r2SCAN predicts that Gd2MoO12Se3 in P-1 has an E_f of -2.04 eV atom⁻¹.